Calculated properties

rev-vdW-DF2 run on HfSnS4 in C2/m (remark: without LO-TO splitting) finished: highest zone-center phonon frequency = 324 cm⁻¹
PET-OMat-S (machine-learned potential) run on orthorhombic Au5Mn in Cmmm (remark: without LO-TO splitting) finished: highest zone-center phonon frequency = 158 cm⁻¹
MACE-MPA-0 (machine-learned potential) run on trigonal CGe3Sn2 in P3m1, +2.4% biaxial (10-10) strain at constant perpendicular cell length (remark: without LO-TO splitting) finished: highest zone-center phonon frequency = 431 cm⁻¹
PET-OMat-S (machine-learned potential) run on MgZr3 in Pmm2 (remark: without LO-TO splitting) finished: highest zone-center phonon frequency = 242 cm⁻¹